r2SCAN on r2SCAN+rVV10 geometries gives a Si atom (bonded to O and 3 C) of intact adsorbed SiMe3(OMe) on clean (0001) face of Al2O3 in the alpha phase (coverage 0.73 per nm²) (remark: at best metastable, as a reacted form is lower) a ground-state partial charge on Si from Bader analysis of 2.88 e, a Bader charge of Si with the core hole (hole charge included) of 2.10 e and an increase in the adsorbate's Bader electron population with the core hole (an overestimate of the charge transfer) of 0.08.
r2SCAN with HSE06 band edges gives a tantalum-for-germanium substitution in GeSi3 (space group P-4m2, no. 115) (an ordered alloy) (remark: such peaks were too low in GaN; this method missed its lab check on levels) a PL band maximum ħω_max for radiative capture of a VBM hole in charge state -1 of 0.61 eV.
rev-vdW-DF2 gives CO-covered Al-terminated θ-CuAl2(001) (1.46 nm² cell) (remark: not checked against measurements; the surface itself rearranges; at best metastable in rev-vdW-DF2) an integral adsorption energy per adsorbate at 11.6 nm⁻² (negative if bound) of -0.87 eV.
PBEsol (partly with r2SCAN force constants) + T-matrix and Boltzmann transport predicts that a niobium-for-magnesium substitution in B1 magnesium oxide (charge +3, no free-carrier scattering, 1e20 defects/cm³) (remark: the same calculation in r2SCAN missed its lab check on dopants that give free carriers; the defect's scattering is probably a little low) has a lattice thermal conductivity κL at room temperature including only the force-constant perturbation of the defect of 41.8 W m⁻¹ K⁻¹.
r²SCAN gives lanthanum copper germanide (La2CuGe6) (space group Amm2, no. 38) (r2SCAN structure, axes b < a < c) a ballistic conductance per unit area across the (001) plane of 0.180 ×10¹⁵ S/m², a ballistic conductance per unit area across the (100) plane of 0.327 ×10¹⁵ S/m², a ballistic conductance per unit area across the (010) plane of 0.358 ×10¹⁵ S/m², a ballistic conductance per unit area across the (110) plane of 0.323 ×10¹⁵ S/m², a ballistic conductance per unit area across the (101) plane of 0.324 ×10¹⁵ S/m² and a ballistic conductance per unit area across the (011) plane of 0.355 ×10¹⁵ S/m².
r2SCAN with HSE06 band edges predicts that a palladium interstitial defect in wurtzite gallium nitride (space group P63mc, no. 186) (in the growth that favours it most, with chemical potentials relative to the elements of -1.05 eV for Pd) (remark: a lower state may be missing; an unsure finite-size correction; not checked against measurements) has a formation energy at the VBM for charge state +3 of 5.16 eV.
ωB97M-V/SMD//B3LYP-D4 predicts that the aqueous cleavage of the Si-O bond of Si(OSiH3)(OH)2-OSiH3 (a cluster model of SiO2) by water (helped by acetic acid) (3 further explicit waters, etchant at 1 mol/L, associative path) (remark: this method missed its lab check) has a Gibbs energy change ΔG for forming the prereaction complex from the separated reactants at 25 °C of 13.9 kJ/mol, a Gibbs free energy of the first transition state (Si-O bond formation) relative to the separated reactants at 25 °C of 59.2 kJ/mol, a free-energy difference at 25 °C (first intermediate, an adduct, minus separated reactants) of 49.6 kJ/mol, a Gibbs free energy of the second intermediate (adduct) relative to the separated reactants at 25 °C of 79.7 kJ/mol, a G_rel of the 3rd intermediate (adduct, T = 25 °C, zero at isolated reactants) of 75.5 kJ/mol and a ΔGPC relative to isolated reactants (T = 25 °C) of 31.4 kJ/mol.
PBE0-D3(BJ) gives gaseous [GeF2]2 a dipole moment of 0.02 D, a HOMO energy level of -8.55 eV, a calculated HOMO–LUMO gap of 6.62 eV, a ZPE of 23.0 kJ/mol, a standard molar entropy S°_m(298 K) of 375 J/(mol K) and a strongest IR band position (harmonic) of 400 cm-1.
rev-vdW-DF2 gives pseudomorphic Pd/W(100) (remark: the same calculation in r2SCAN+rVV10 missed its lab check on wetting) a differential formation energy per atom of monolayer 1, unstrained bulk metal reference (wetting if negative) of -1.13 eV, a differential formation energy per atom of monolayer 2 (reference: unstrained bulk metal) of -0.27 eV, a differential formation energy per atom of monolayer 3 (reference: unstrained bulk metal) of 0.23 eV, an energy per unit area to cover the bare substrate with one monolayer taken from the bulk metal of -1.81 J/m², a binding energy per atom of the first monolayer relative to free atoms (positive = bound) of 5.16 eV and an energy change per atom on swapping the first monolayer with the substrate's outermost layer of 2.36 eV.
r2SCAN on HSE06 geometries gives P on N's site in β-Si3N4 (space group P63/m) (charge +1, spin 1/2, on the N site with 3 Si at a mean 1.73 Å, about C3h symmetry, nucleus: N with 3 Si at 1.73 Å, 5.77 Å from the atom with the most spin, mean of 2 alike) (remark: this charge is never the stable one; in a test radical the isotropic part was over 25% off the all-electron value) a ¹⁴N isotropic hyperfine coupling constant of 0.74 MHz and a ¹⁴N dipolar HFCC A_dip (A∥ = A_iso + 2A_dip) of 0.40 MHz.
optB88-vdW//r2SCAN+rVV10 gives an inhibitor layer of pyridine (bound by pyridine → C5H4N* + ½ H2) on clean W(110) surface (1.48 nm² cell) (remark: r2SCAN+rVV10 missed its lab check on layers' densities and losses) a saturation coverage, until sites run out or further molecules gain over 2.0 eV less than the first of 4.7 molecules per nm².
r²SCAN gives an O atom (bonded to 2 In and 2 Zn at 1.99 to 2.18 Å) in amorphous indium gallium zinc oxide with an atomic ratio of In:Ga:Zn = 5:1:3 (defect-free, quenched sample 1) (remark: such values missed their lab check; a learned potential made the glass) a ¹⁷O NMR quadrupolar coupling parameter C_Q of -1.85 MHz and an EFG asymmetry parameter η of 0.63.